When a struck Al lattice atom in AlAs (F-43m) (bonded to 4 As, 144-atom cell at 0 K, kicked about 3° off [111], 3° from pointing at a bonded neighbour, on a line that passes 0.1 Å from the As atom 2.5 Å ahead, one trajectory after a recoil of 24.8 eV) is calculated with RPBE on r2SCAN geometries (remark: not checked against measurements), the excess potential energy ΔE_pot over the pristine lattice at the trajectory's highest-energy snapshot is 18.41 eV. When a struck Sb lattice atom in GaSb (F-43m) (bonded to 4 Ga, 144-atom cell at 0 K, kicked along [-0.2 -1 -0.57], 29° from pointing at a bonded neighbour, on a line that passes 1.3 Å from the Ga atom 2.3 Å ahead, one trajectory after a recoil of 14.3 eV) is calculated with r2SCAN molecular dynamics, the ΔE_pot at 865.62 fs (relative to the pristine crystal) is 7.18 eV. When a struck O lattice atom in InGaZnO4 (layered, Ga/Zn-ordered structure, axes b < a < c, bonded to 1 Ga and 3 In, 182-atom cell at 0 K, kicked along [-1 0.76 0.51], 20° from pointing at a bonded neighbour, on a line that passes 0.8 Å from the In atom 2.1 Å ahead, one trajectory after a recoil of 29.7 eV) is calculated with r2SCAN molecular dynamics (remark: may be off, as a trajectory didn't conserve energy well; may depend on the k-points and the cell's size), the ΔE_pot at 27.4 fs (relative to the pristine crystal) is 11.69 eV, the ΔE_pot at 42.07 fs (relative to the pristine crystal) is 15.88 eV, the ΔE_pot at 61.7 fs (relative to the pristine crystal) is 17.14 eV, the ΔE_pot at 93.06 fs (relative to the pristine crystal) is 19.93 eV, the ΔE_pot at 141.47 fs (relative to the pristine crystal) is 18.65 eV and the ΔE_pot at 207.82 fs (relative to the pristine crystal) is 16.60 eV. When a struck W lattice atom in WS2 (2H polytype, bonded to 6 S, 150-atom cell at 0 K, at r2SCAN+rVV10's lattice, kicked along [-1 0.52 0.48 0.11], 36° from pointing at a bonded neighbour, on a line that passes 0.9 Å from the W atom 3.0 Å ahead, one trajectory after a recoil of 35.7 eV) is calculated with PBEsol on r2SCAN geometries (remark: not checked against measurements), the excess potential energy ΔE_pot over the pristine lattice at the trajectory's highest-energy snapshot is 25.18 eV. We ran r2SCAN molecular dynamics on a recoiling Ga atom in GaP (F-43m) (bonded to 4 P, 144-atom cell at 0 K, kicked about 3° off [-1-1-1], 68° from pointing at a bonded neighbour, on a line that passes 2.1 Å from the P atom 4.0 Å ahead, one trajectory after a recoil of 9.95 eV) and found that its ΔE_pot at 650.97 fs (relative to the pristine crystal) is 7.37 eV. When a struck B lattice atom in BN (hexagonal BN structure, bonded to 3 N, 192-atom cell at 0 K, at r2SCAN+rVV10's lattice, kicked along [-0.54 -0.46 1 0.4], 43° from pointing at a bonded neighbour, on a line that passes 0.8 Å from the B atom 5.0 Å ahead, one trajectory after a recoil of 32.6 eV) is calculated with r2SCAN (remark: not checked against measurements), the excess potential energy ΔE_pot over the pristine lattice at the trajectory's highest-energy snapshot is 26.41 eV. When a struck Te lattice atom in Sb2Te3 (tetradymite structure, bonded to 3 Sb, 140-atom cell at 0 K, at r2SCAN+rVV10's lattice, kicked along [0.09 0.91 -1 0.08], 16° from pointing at a bonded neighbour, on a line that passes 0.8 Å from the Sb atom 2.9 Å ahead, one trajectory after a recoil of 17.2 eV) is calculated with HSE06 on r2SCAN geometries (remark: not checked against measurements), the excess potential energy ΔE_pot over the pristine lattice at the trajectory's highest-energy snapshot is 10.08 eV. We ran PBEsol on r2SCAN geometries on a recoiling Sb atom in AlSb (F-43m) (bonded to 4 Al, 144-atom cell at 0 K, kicked along [0.17 -1 0.01], 48° from pointing at a bonded neighbour, on a line that passes 1.8 Å from the Al atom 4.8 Å ahead, one trajectory after a recoil of 14.3 eV) (remark: not checked against measurements) and found that its excess potential energy ΔE_pot over the pristine lattice at the trajectory's highest-energy snapshot is 9.61 eV. We ran r2SCAN molecular dynamics on a struck Se lattice atom in WSe2 (2H polytype, bonded to 3 W, 150-atom cell at 0 K, at r2SCAN+rVV10's lattice, kicked along [-0.18 -0.82 1 0.12], 50° from pointing at a bonded neighbour, on a line that passes 0.8 Å from the W atom 4.1 Å ahead, one trajectory after a recoil of 51.4 eV) and found that its ΔE_pot at 695.27 fs (relative to the pristine crystal) is 27.58 eV, its ΔE_pot at 1040.04 fs (relative to the pristine crystal) is 21.53 eV and its ΔE_pot at 1558.69 fs (relative to the pristine crystal) is 16.72 eV. When a recoiling S atom in MoS2 (2H polytype, bonded to 3 Mo, 150-atom cell at 0 K, at r2SCAN+rVV10's lattice, kicked about 3° off the line of one of its bonds, towards that neighbour, 3° from pointing at a bonded neighbour, 47° from the c axis, on a line that passes 0.1 Å from the Mo atom 2.4 Å ahead, one trajectory after a recoil of 24.8 eV) is calculated with r2SCAN (remark: not checked against measurements), the excess potential energy ΔE_pot over the pristine lattice at the trajectory's highest-energy snapshot is 19.93 eV.